At the r2SCAN level, the Ta-terminated rock-salt TaN(111) / bcc W(110) junction (stacking from bottom to top, 5:6 coincidence cell, strain ≤ 1%, close-packed rows rotated by 19° from one crystal to the next) (remark: this method missed its lab check; an idealized interface) shows an adhesion work W_a of W on underlying TaN of 5.54 J m⁻².
At the harmonic transition-state theory on rev-vdW-DF2 level, SiI* + H* → HI* + Si* on CoSi (100), mixed Co–Si terminated surface (remark: this method missed its lab check on barriers; the saddle is mainly another motion than the bond's breaking) shows a log10 of the forward reaction rate per site in s⁻¹ at unit coverages and 200 °C of 1.0, a log10 of the forward reaction rate per site in s⁻¹ at unit coverages and 300 °C of 3.3, a log10 of the forward reaction rate per site in s⁻¹ at unit coverages and 400 °C of 4.8 and a log10(k_rev/s⁻¹) at 300 °C, per site at unit coverages of 13.1.